Simulation summary

* NbMoS4 (P-6m2), under +3% of biaxial strain in the (0001) plane: r2SCAN+D3(BJ)+SOC (remark: doubtful) density of states within about 0.4 eV of the Fermi level 0.364 states/eV per atom
* ScNbSi2 (Pmn21): PET-OMat-S (machine-learned potential) volume 17 Å³ per atom